Simulation summary

We ran GFN1-xTB (tight binding) on CuAu-ordered Ga2PAs (P-4m2) (-2% biaxial strain in the (001) plane) and found that its volume is 23 Å^3/atom.
We ran r2SCAN+SOC on SnPb2TeO4Br2 (#38) (under biaxial strain of +1.2% in the (100) plane) and found that its volume is 21 Å^3/atom.
We ran GGA-PBEsol on KLiTeBr4Cl2 (C2) and found that its volume is 32 Å^3/atom.
When Gd2PtAl4Si2 (I4/mmm) is calculated with GGA-PBEsol, the volume is 19 Å^3/atom.